Computed values

Compound; Symmetry; System; Functional; Remark; Formation energy [eV]
rhombohedral Hf2BTe; R-3m, rhombohedral; neutral missing tellurium atom (VTe), 28-atom simulation cell, with respect to the elemental phases; MS-PBEl; doubtful: it includes the strain energy of another functional's geometry; 2.47